DFT results

crystal & space group & case & functional & remark & result \\
\hline
the gas-phase reaction VCl3(NCO) → VCl3 + NCO & - & - & CCSD(T)//PBE0-D3(BJ) & not checked against measurements; the program warned about an electronic state & bond dissociation enthalpy, ΔH_298 333.4 kJ/mol \\
Mo2OsB2 & Pnnm & r2SCAN structure, axes c < a < b & r²SCAN + Boltzmann transport with a constant mean free path & this method missed its lab check; the bands' parts of the mean Hall coefficient nearly cancel, so unequal scattering could change even its sign & ordinary Hall coefficient R0 at 295 K in a weak field parallel to a (negative for electron-like carriers) -2.25 ×10⁻¹⁰ m³/C; ordinary Hall coefficient R0 at 295 K in a weak field parallel to b (negative for electron-like carriers) -0.135 ×10⁻¹⁰ m³/C; low-field ordinary Hall coeff. (295 K, B ∥ c, n-type negative) -0.008 ×10⁻¹⁰ m³/C; ordinary Hall coefficient R0 in the weak-field limit at 295 K, averaged over directions (negative for electron-like carriers) -0.797 ×10⁻¹⁰ m³/C \\
the reaction CCHCCHCO* → CHCCHC* + CO* on Ni(111) & - & - & harmonic transition-state theory on RPBE//rev-vdW-DF2 & - & log10 of the rate constant of the forward reaction in s⁻¹ at 200 °C 7.5; log10 of the rate constant of the forward reaction in s⁻¹ at 300 °C 8.6; log10 of the rate constant of the forward reaction in s⁻¹ at 400 °C 9.4; base-10 logarithm of the per-site reverse rate constant in s⁻¹ at 300 °C and unit coverages -0.3 \\
OH-terminated α-cristobalite SiO2(101) with 4.9 single Si-OH groups per nm² & - & band of the C-C stretch of CH bonded to two C and Ru (mixed with the skeletal bend at Ru bonded to five C and two O; the lower in wavenumber of 2 such; one mode per cell) at the reacting site after the step O-H* + RuCp2 → O-Ru(C5H5)* + CpH, in-plane cell area of 1.6 nm² & rev-vdW-DF2 & the product may have lower forms & mean bond length ⟨r⟩ of the stretching bonds 1.441 Å \\
amorphous InGaZnO4 generated with a cooling rate of 3 K/ps & - & O atom (bonded to 2 Ga and 2 Zn at 1.89 to 2.13 Å), defect-free, melt-quenched sample 3 & r²SCAN with semicore states & such values missed their lab check; a learned potential made the glass & ¹⁷O QCC (C_Q) 2.47 MHz \\
2H-MoS2 (P63/mmc) with P on 1% of the S sites (3.7×10²⁰ cm⁻³) & - & bulk layered crystal, periodic array of neutral dopants, at the undoped r2SCAN+rVV10 lattice, no spin-orbit coupling & LAK on r²SCAN+rVV10 geometries & not checked against measurements & doped-to-undoped band velocity ratio at the Fermi surface, corrected for supercell band folding 0.96; unfolded spectral weight at the Fermi level 84 %; relative P weight in the band's Fermi-surface states 3.8 %; site-projected band weight at the Fermi surface (replaced atom, before doping) 0.3 % \\
OSiO adsorbed on Si-terminated TaSi2(10-12) & - & - & rev-vdW-DF2 & - & net Bader charge of the adsorbate -1.74 e; ΔWF on adsorption, 1.53 nm² per adsorbate -0.12 eV; wavenumber of the stiffest harmonic adsorbate mode 638 cm^-1 \\
zb-GaN:Ca,Ti with Ca on 16.7% and Ti on 16.7% of cation sites & - & zero pressure, one Ga32Ca8Ti8N48 SQS & PBEsol & not checked against measurements & energy difference from the wurtzite phase, E − E_wurtzite 39.6 meV per formula unit \\